P on the Si site at the (110) twin boundary in MnP-type NiSi, solute concentration per unit boundary area: 2.94 nm⁻² by DFT-r2SCAN -> minimum P-Ni distance 2.23 Å, minimum P-Si distance 2.57 Å, Bader charge q_B of the P impurity -0.42 e, expansion normal to the boundary relative to the clean boundary 0.00 Å
P substituting for Al at the Σ9 (221)[1-10] symmetric tilt grain boundary in CsCl-type NiAl, 1.35 solute atoms per nm² by DFT-r2SCAN (remark: a lower structure may exist) -> minimum P-Ni distance 2.20 Å, minimum P-Al distance 2.55 Å, Bader charge q_B of the P impurity -0.85 e, expansion normal to the boundary relative to the clean boundary -0.03 Å